First-principles data

HSE06+D3(BJ) gives Nb incorporated on the Ta sublattice (NbTa) (next to 3 S and 3 Se) in ordered TaMoS2.5Se1.5 [#156] (sublattice concentration 1/6) a density of states within about 0.4 eV of the Fermi energy of 0.307 states/eV per atom.
DFT-LDA predicts that ScZrZn2 (110) [#225] (4.7 Å slab) has a γ_surf of 1.6 J m-2.
hybrid DFT (HSE06) predicts that Pb substituting for Mg (site 5 of 7) in Mg14ZrAl [Amm2] (1 in 28) has a substitutional energy of -0.2 eV.
DFT (r2SCAN) predicts that Sc5Al3 (100) [#139] (10.9 Å slab) has a density of states within about 0.2 eV of the Fermi energy of 1.089 states/eV per atom.